First-principles data

vacant O site in amorphous Ga–Sn–Zn oxide (Ga:Sn:Zn = 1:2:4), 12 sampled electron trap sites, EF at the CBM | HSE06 (remark: a learned potential made the glass; not checked against measurements) | sites stable in the 0 charge state, as a share of all sites: 58 % | sites stable in the +2 charge state, as a share of all sites: 42 %